{"compound": "alpha-cristobalite SiO2 (101) surface carrying 4.9 × 10¹⁴ single silanols/cm²", "system": "band of the O-C stretch of CH3 bonded to O (the 3rd highest in wavenumber of 3 such; one mode per cell) at the reacting site before the step O-Hf(OMe)3* → O-HfH(OMe)2* + H2C=O (earlier: Hf(OMe)4 monomer binds at O-H and loses OMe as MeOH), A_cell = 1.6 nm²", "method": "rev-vdW-DF2", "remark": "not checked against measurements", "IR intensity per cell from the dynamic dipole normal to the surface [km/mol]": 0.0}